r²SCAN run on AsCu3 (Pm-3m) finished: formation enthalpy = 0.04 eV per atom [lab value: AsCu3 (phase not stated): formation enthalpy -2.8 kcal/mol (298 K)]
GGA-PBEsol run on ZrCo3Al2 (P4/mmm) finished: formation enthalpy = -0.48 eV per atom
GGA-PBEsol run on GaNbO4 (P1), P1 order with 62% unlike pairs (remark: doubtful: it relaxed to a cell whose proportions differ from the given one's by over 8%) finished: formation enthalpy = -2.38 eV per atom
GGA-PBEsol run on Zn2CdHg2Se2Te3 (P1), P1 order with 54% unlike pairs finished: formation enthalpy = -0.35 eV per atom